{"formula": "polar orthorhombic (Pca21) Hf0.5Zr0.5O2 with Ge on 3.12% of the cation sites and Ti on 3.12% of the cation sites", "case": "stress-free, one quasi-random Hf15Zr15GeTiO64 cell, uniform polarization reversal with oxygen crossing the cation planes, through Pbcm", "xc": "DFT-r2SCAN", "remark": "the same calculation in r2SCAN+rVV10 missed its lab check; real films switch at far lower fields", "intrinsic coercive field for forward switching, from the steepest slope of the energy path [MV/cm]": 16.9, "theoretical intrinsic coercivity from the steepest slope of the polarization-reversal path, backward [MV/cm]": 16.7}
{"formula": "MoO2Cl2 adsorbed on bare tetragonal W2N(001), of the β-Mo2N type", "case": "coverage 0.68 per nm², intact", "xc": "r2SCAN+rVV10", "remark": "this method missed its lab check; the surface is metastable, as it has a lower form", "adsorption energy, negative when adsorption is favourable [eV]": -6.95}
{"formula": "Si3H8* → SiH3SiH2SiH2* + H* on tetragonal MoSi2(112), Si-terminated, 1.8 C6H6 nm⁻² precoverage", "case": "1.65 nm² surface supercell", "xc": "optB88-vdW//rev-vdW-DF2", "remark": "the same calculation in rev-vdW-DF2 missed its lab check on clean surfaces' barriers; any barrier to entering the layer is left out", "transition-state energy relative to the gas-phase reactant [eV]": -0.01}
{"formula": "β-ZrF4(-111) surface", "case": "reaction Zr* + 4 F* + 2 H(Me2amd)(g) → Zr vacancy + ZrF2(Me2amd)2(g) + 2 HF(g) (Me2amd = N,N'-dimethylacetamidinate) at a top Zr atom (originally bonded to 6 F), surface unit cell of 1.80 nm²", "xc": "rev-vdW-DF2//r2SCAN+rVV10", "remark": "r2SCAN+rVV10 missed its lab check on which materials etch", "ΔE_overall per atom removed [eV]": 2.91}
{"formula": "the reaction SiH2Cl2* → SiHCl2* + H* on Si-terminated NbSi2(10-12) precovered with 7.8 CH3 per nm²", "case": "1.53 nm² cell", "xc": "optB88-vdW//rev-vdW-DF2", "remark": "not checked against measurements; the surface itself rearranges; it may split as it lands; may include a further rebuilding of the surface", "reaction energy with each species adsorbed separately [eV]": -0.33}
{"formula": "cubic carbon", "sg": "Fd-3m", "case": "carbon-hydrogen pair (C_{i}–H_{i}), overall spin moment 1 μB when the defect charge is 0, 0 μB when it is -1", "xc": "DD-r2SCAN", "remark": "such values missed their lab check", "E_em^vert (e⁻ capture, initial q = 0) [eV]": 1.04, "vertical defect-to-conduction-band transition energy, initial charge -1 [eV]": 1.17, "vertical optical emission energy, defect to valence band, charge -1 before capture [eV]": 4.42, "vertical optical transition energy for hole ionization at q = 0 [eV]": 4.55}
{"formula": "layered hexagonal (held flat) ZnO with Si on 4.17% of the cation sites and compensating vacancies on 4.17% of the cation sites", "case": "stress-free, one quasi-random Zn44Si2O48 cell", "xc": "HSE06 on r2SCAN+rVV10 geometries", "remark": "not checked against measurements", "valence band offset relative to the wurtzite phase (anion-aligned) [eV]": -0.16, "E_CBM − E_CBM(wurtzite), aligned at the anions [eV]": 0.01}
{"formula": "monoclinic ZrO2", "sg": "P21/c", "case": "Al on Zr's site next to Ta on Zr's site, charge 0, atom: Ta with 7 O at 1.94 to 2.29 Å, part of the defect", "xc": "DFT-r2SCAN", "ground-state Bader charge of Ta [e]": 2.92}
{"formula": "reaction Al(N(CH3)2)(EtCp)* → Al(N(CH3)2)* + (EtCp)* on Al-terminated NiAl(100)", "xc": "harmonic transition-state theory on optB88-vdW//rev-vdW-DF2", "remark": "the same calculation in rev-vdW-DF2 missed its lab check on barriers; the barrier may be far too high, as the top wasn't joined to the reactant; no saddle, as the path falls straight to the products", "log10 of the reverse rate coefficient in s⁻¹ per surface site at 300 °C, for unit coverages of the reacting species": 1.9}
{"formula": "amorphous indium-zinc oxide (5:1 In:Zn)", "case": "In atom (bonded to 5 O; 3.89 Å from the defect) at an O vacancy (charge 0; the missing O was bonded to 3 In; nearest metals In at 1.7 Å, In at 1.8 Å, In at 2.1 Å, In at 3.5 Å and In at 3.8 Å)", "xc": "DFT-r2SCAN", "remark": "such values missed their lab check, which had only other elements; a learned potential made the glass; it may ionize in a larger cell", "¹¹⁵In C_Q [MHz]": 160, "quadrupole asymmetry parameter η": 0.80}
{"formula": "hexagonal vanadium aluminium carbide", "sg": "P63/mmc", "case": "vacancy-mediated migration of germanium, occupying the Al lattice site, associated with a missing Al atom", "xc": "DFT-r2SCAN", "remark": "not checked against measurements; activation energies built on it missed their lab check", "E_m in the (001) plane [eV]": 0.91, "maximum saddle-point energy of the dopant-moving jumps, with the lowest dopant–vacancy pair as zero [eV]": 0.58}
{"formula": "otherwise clean InSb(110)", "case": "reaction PH3(g) + CH3* → PH2* + CH4(g) (exchange with a surface group; the molecule's H atom bonds to the surface group's C atom, and the rest of the molecule stays on the surface) at a surface In atom, a neighbouring Sb bears H, 1.80 nm² cell", "xc": "transition-state theory on rev-vdW-DF2//r2SCAN+rVV10", "remark": "not checked against measurements", "log10 r (r in s⁻¹ per free site), from the gas phase at 1 Torr and 300 °C": -3.1, "log10 r (r in s⁻¹ per free site), from the gas phase at 1 Torr and 400 °C": -2.3, "log10 r (r in s⁻¹ per free site), from the gas phase at 1 Torr and 500 °C": -1.8, "log10 of the rate constant in s⁻¹ from the adsorbed state at 300 °C": 2.6, "log10 of the rate constant in s⁻¹ from the adsorbed state at 400 °C": 3.9, "log10 of the rate constant in s⁻¹ from the adsorbed state at 500 °C": 4.9}
{"formula": "amorphous In-Ga-Zn-O (In:Ga:Zn = 1:3:6)", "case": "O atom (neighbours Zn at 1.91 Å (which has 4 O), In at 2.09 Å (5 O), In at 2.10 Å (5 O); 1.72 Å from the defect) at an O vacancy (charge +2; the missing O was bonded to 3 In and 1 Zn; nearest metals Zn at 2.4 Å, In at 2.4 Å, In at 2.5 Å, In at 2.7 Å and In at 2.9 Å)", "xc": "DFT-r2SCAN", "remark": "not checked against measurements; a learned potential made the glass; includes a lasting rearrangement of the glass; without the cell's charged background, about 0.2 eV higher per unit of positive charge; with the core hole its sign may differ", "O 1s binding energy shift without final-state effects, relative to the O average in the defect-free film [eV]": -0.26, "O 1s binding energy shift without final-state effects, relative to the same atom in the absence of the defect [eV]": -0.47}
{"formula": "hydroxyl-covered α-Al2O3(0001) surface bearing 15.3 bridging OH groups nm⁻²", "case": "reaction Ni(CO)4 → Ni(CO)3* + CO (neutral ligand's displacement), surface cell area 1.37 nm²", "xc": "transition-state theory on ωB97M-V//r2SCAN+rVV10", "remark": "not checked against measurements", "log10 of the rate constant in s⁻¹ from the adsorbed state at 300 °C": 6.4, "log10 of the rate constant in s⁻¹ from the adsorbed state at 400 °C": 7.6}
{"formula": "HfZrO4", "sg": "Pc", "case": "Sr on Hf's site next to Ta on Hf's site, polar orthorhombic phase, Hf and Zr in alternate (001) planes, charge -1, atom: Sr with 8 O at 2.26 to 3.08 Å, part of the defect", "xc": "HSE06 ΔSCF on r2SCAN geometries", "remark": "such values missed their lab check, which had only other elements", "Sr 3d core-level shift with respect to Sr_Hf in the -2 charge state [eV]": 0.23}
{"formula": "chd adsorbed on Ru(0001) precovered with 3.1 Me-amd per nm²", "case": "1.59 nm² cell, Me-amd: N,N'-dimethylacetamidinate, chd: 1,3-cyclohexadiene", "xc": "optB88-vdW//rev-vdW-DF2", "remark": "the same calculation in rev-vdW-DF2 missed its lab check on clean surfaces", "surface binding energy of the adsorbate, E_b (negative if bound) [eV]": -0.59}
{"formula": "slab model of the antipolar orthorhombic Pbca HfO2 (100) surface (free-standing, 6 cation layers)", "case": "indices for (a, b, c) = (10.0, 5.2, 5.0) Å, 1 H2O(ads) per 26 Å² on each side", "xc": "HSE06 on r2SCAN+rVV10 geometries", "remark": "not checked against measurements; the bare film is only metastable; sensitive to the arrangement of H", "change in ionization potential relative to the bare film (from the bulk VBM, averaged over both surfaces) [eV]": -0.86}
{"formula": "gaseous GeMe3(iPr)", "case": "name: isopropyltrimethylgermane", "xc": "binary-encounter-Bethe (BEB) theory on G0W0 levels//ωB97X-D3(BJ)", "remark": "not checked against measurements", "total electron impact ionisation cross-section at 70 eV [Å²]": 22.7, "total electron impact ionisation cross-section at 100 eV [Å²]": 21.7, "total electron impact ionisation cross-section at 200 eV [Å²]": 16.8, "total electron impact ionisation cross-section at 500 eV [Å²]": 9.61, "total electron impact ionisation cross-section at 1000 eV [Å²]": 5.77}
{"formula": "amorphous indium-gallium oxide (1:5 In:Ga)", "case": "O atom (bonded to 2 Ga at 1.81 to 1.83 Å) (the higher in coupling of 2 such), defect-free quenched configuration #6", "xc": "r2SCAN with semicore states", "remark": "such values missed their lab check; a learned potential made the glass", "¹⁷O QCC (C_Q) [MHz]": 5.64}
{"formula": "trimethylsilylated α-cristobalite SiO2(101) (2.4 OSiMe3/nm², 2.4 OH/nm²)", "case": "C atom (in C5H5F3O2; bonded to 3 H and C) of reacted trifluoroacetylacetone (enol) (turned into C6H8F3O2 (with CH3 from the slab, on Si)), surface coverage 0.61 nm⁻²", "xc": "PBEsol ΔSCF on r2SCAN+rVV10 geometries", "remark": "its lab check passed, but had no case like this; one of several forms of this termination; other products may be lower", "C 1s BE (vs. E_vac of the adsorbate-free surface, one-point calibration to experiment) [eV]": 290.11}
{"formula": "the reaction Al(CH3)3Cl* → Al(CH3)3* + Cl* on Al-terminated Al3Ta(110) precovered with 8.6 C per nm²", "case": "1.4 nm² cell", "xc": "rev-vdW-DF2", "remark": "this method missed its lab check on clean surfaces' barriers; the layer has a lower arrangement that the search missed; the surface itself rearranges; counts from the reactant's rearranged layer; may include a further rebuilding of the surface; the clean surface's value is doubtful", "ΔE_a,app (covered − clean), with gas-phase reference states [eV]": -0.78}
{"formula": "cubic cadmium(II) telluride", "sg": "F-43m", "case": "pure shear stress on the (001) plane in the [110] direction", "xc": "DFT-r2SCAN", "remark": "this method missed its lab check", "τ_ideal (true shear stress, first peak) [GPa]": 4.73, "τ_ideal/G": 0.236}
{"formula": "wurtzite GaN", "sg": "P63mc", "case": "Ca on Ga's site next to S on N's site, charge +1, spin 1/2, about Cs symmetry, nucleus: N with 4 Ga at 1.92 to 1.96 Å, 2.86 Å from the atom with the most spin, mean of 2 alike", "xc": "r2SCAN on HSE06 geometries", "remark": "in a test radical the isotropic part was over 25% off the all-electron value", "isotropic hyperfine parameter A_iso of ¹⁴N [MHz]": 5.04, "nitrogen-14 anisotropic hyperfine parameter (A∥ − a)/2 [MHz]": 3.69}
{"formula": "reaction 2 NiCp2(g) + 3 Al(CH3)3(g) + 13/2 H2(g) → Ni2Al3(s) + 4 CpH(g) + 9 CH4(g)", "xc": "optB88-vdW//rev-vdW-DF2", "remark": "this method missed its lab check, putting depositions too far uphill", "electronic reaction energy ΔE_r [eV]": -10.54, "ΔG_rxn (200 °C, each gas at 1 bar) [eV]": -9.67, "ΔG_rxn (300 °C, each gas at 1 bar) [eV]": -9.71, "ΔG_rxn (400 °C, each gas at 1 bar) [eV]": -9.69}
{"formula": "In vacancy near the interface of Al2O3 on an In-terminated InP(001) surface", "case": "d = 3.5 Å from interface 1 on the InP side, upper InP (001) face with cation termination contacting Al2O3, 4×P coordination", "xc": "TASK", "remark": "one site in one model; the defect moves or rebonds away from this site; the same calculation in HSE06 missed its lab check", "ε(+1/0) − E_VBM, InP [eV]": 1.57, "ε(0/-3) − E_VBM, InP [eV]": 1.17}
{"formula": "SiH4* → SiH3* + H* step on a NiSi(111) slab with Ni/Si termination and 0.6 iPr-dad per nm² already adsorbed", "case": "1.54 nm² cell, iPr-dad: 1,4-diisopropyl-1,4-diazabutadiene", "xc": "optB88-vdW//rev-vdW-DF2", "remark": "the same calculation in rev-vdW-DF2 missed its lab check on clean surfaces' barriers; the clean surface's cell may differ in width; the clean surface's value is doubtful; it binds differently on the clean surface", "ΔE_a,app (covered − clean), with gas-phase reference states [eV]": 0.06}
{"formula": "PtHF5* → PtF5* + H* on Pt(111)", "xc": "r2SCAN+rVV10//rev-vdW-DF2", "remark": "this method puts whole depositions too far uphill", "reaction energy with each species adsorbed separately [eV]": -0.29}
{"formula": "amorphous indium zinc oxide (In:Zn = 1:3 in atomic ratio) with interstitial hydrogen", "case": "mean across samples, E_F at CBM, reservoir ½H2", "xc": "HSE06 (relaxed in HSE06)", "remark": "a learned potential made the glass; the activation energy is too high, to judge by measurements", "E_form,min + E_mig (long-range), charge +1 [eV]": 0.05}
{"formula": "amorphous In-Ga-Zn oxide (In:Ga:Zn = 2:1:3)", "case": "O atom (bonded to 2 In and 1 Zn; to 2 In and 2 Zn without the defect; 2.77 Å from the defect) at an O vacancy (charge +2; the missing O was bonded to 3 In and 1 Zn; nearest metals In at 2.3 Å, In at 2.3 Å, In at 2.4 Å, Zn at 2.8 Å and Zn at 3.3 Å)", "xc": "LAK on r2SCAN geometries", "remark": "such values missed their lab check; a learned potential made the glass", "¹⁷O QCC (C_Q) [MHz]": 4.67}
{"formula": "reaction Sc(Me-amd)(Cp)* → Sc(Me-amd)* + (Cp)* on Sc/Si-terminated ScSi(010) (axes c < a < b)", "case": "Me-amd: N,N'-dimethylacetamidinate", "xc": "harmonic transition-state theory on optB88-vdW//rev-vdW-DF2", "remark": "the same calculation in rev-vdW-DF2 missed its lab check on barriers", "log10 k_f(200 °C) in s⁻¹": -3.9, "log10 k_f(300 °C) in s⁻¹": -0.9, "log10 k_f(400 °C) in s⁻¹": 1.2, "log10 of the reverse rate coefficient in s⁻¹ per surface site at 300 °C, for unit coverages of the reacting species": 9.2}
{"formula": "amorphous indium-zinc oxide (2:1 In:Zn)", "case": "O atom (bonded to 4 In; 3.28 Å from the defect) at an O vacancy (charge +2; the missing O was bonded to 4 In; nearest metals In at 2.1 Å, In at 2.3 Å, In at 2.5 Å, In at 2.6 Å and In at 3.3 Å)", "xc": "HSE06 on r2SCAN geometries", "remark": "such values missed their lab check; a learned potential made the glass", "¹⁷O QCC (C_Q) [MHz]": 2.32}
{"formula": "hydrolytic cleavage of the germanium–oxygen bond of the SiGe model compound GeH(SiH3)2-OH by H3O⁺ in aqueous acid", "case": "explicit solvation by 3 further H2O, 1 mol dm⁻³ etchant, by an associative mechanism", "xc": "LC-ωPBE-D3(BJ)/SMD//B3LYP-D4", "remark": "this method missed its lab check", "ΔG(separated reactants → reactant complex) at 25 °C [kJ/mol]": 21.5, "ΔG of the adduct intermediate with respect to the separate reactants at 25 °C [kJ/mol]": 26.6, "ΔG_TS2 (Ge-O breaking + H transfer, T = 25 °C, relative to the free reactants) [kJ/mol]": 23.7, "Gibbs free energy of the product complex relative to the separated reactants at 25 °C [kJ/mol]": 21.3}